Calculated properties

We ran r2SCAN+rVV10 on the YAsTe(102) surface in Pnma (top layer half a plane of As, then As, from the bulk band edges) and found that its VBM depth below vacuum is 5.10 eV.